r2SCAN+rVV10 gives a short-circuited Pt(001)/PbZr0.5Ti0.5O3(001)/Pt(001) capacitor with a tetragonal P4mm film (16 cation planes thick, ending in (Zr,Ti)O2 below and PbO above, ordered alloy, fcc Pt strained to fit the film, abrupt single-domain model, polarized away from the top interface, planes counted from the interface that the polarization points away from) (remark: not checked against measurements) a PDOS of cation plane 13 at the Fermi level of 0.00040 per eV per cation, a PDOS of cation plane 14 at the Fermi level of 0.0070 per eV per cation, a PDOS of cation plane 15 at the Fermi level of 0.019 per eV per cation and a PDOS of cation plane 16 at the Fermi level of 0.10 per eV per cation.